- SrCa [P4/mmm], (110) surface, 8.6 Å film: DFT (PBE) surface energy σ 0.4 J m-2
- ordered W0.5Mo0.5Ge2 [#67], (110) face, 8.1 Å slab: DFT (PBE) (remark: doubtful: it includes the strain energy of another functional's geometry) surface energy σ 1.7 J m-2
- rutile SnO2, (001) face, 6.5 Å slab: optB86b-vdW (remark: doubtful: it includes the strain energy of another functional's geometry) surface energy σ 2.0 J m-2
- CdSb2 [#33], (100) face, 5.7 Å slab: PBE+D3(BJ) (remark: doubtful: it includes the strain energy of another functional's geometry) surface energy σ 0.4 J m-2
- FeSi-type OsSi, (001) face, 7.1 Å slab: PET-OMat-S (machine-learned potential) surface energy σ 2.5 J m-2
- InGaNAs [P3m1], (11-20) surface, 7.6 Å film: PBE+D3(BJ) (remark: doubtful: it includes the strain energy of another functional's geometry) surface energy σ 0.7 J m-2
- ordered Hf0.5Ti0.5Ge [#38], (010) face, 3.8 Å slab: r2SCAN+rVV10 (remark: doubtful: it includes the strain energy of another functional's geometry) surface energy σ 1.9 J m-2
- scheelite-type MoSrO4 [#88], (001) face, 6.1 Å slab: DFT-LDA (remark: doubtful: it includes the strain energy of another functional's geometry) surface energy σ 0.7 J m-2